Calculated properties

compound  symmetry  system  method  computed widest gap near the Fermi level [eV]  computed gap between filled and empty levels [eV]
GeSi4O10  F222  neutral O vacancy (site 3 of 3), 30-atom simulation cell  DFT-HSE06  6.287  6.287